Simulation summary

GaNi4SbZr2 (P-3m1), uniaxially strained by +2% along [1-100] | MACE-MPA-0 (machine-learned potential) | cell volume per atom: 15.5 A^3/atom
cubic O6Pb2ScTa, at 12 gigapascals | PBEsol | cell volume per atom: 12.5 A^3/atom